First-principles data

* barium cuprate (space group Cmcm, orthorhombic): mBEEF (remark: doubtful: it includes the strain energy of another functional's geometry) enthalpy of formation -1.89 eV atom⁻¹
* germanium selenide (space group I4/m, tetragonal): rVV10 enthalpy of formation -0.15 eV atom⁻¹ [observed: GeSe (Pnma): formation enthalpy = -50.3 kJ/mol, or -0.261 eV/atom (298.15 K, fluorine combustion calorimetry)]
* MoVIr<sub>2</sub> (space group P4/mmm, tetragonal): hybrid DFT (HSE06) (remark: doubtful: it includes the strain energy of another functional's geometry) enthalpy of formation -0.46 eV atom⁻¹
* BeZnSe2 (space group Pmc21): DFT (r2SCAN) enthalpy of formation -0.87 eV atom⁻¹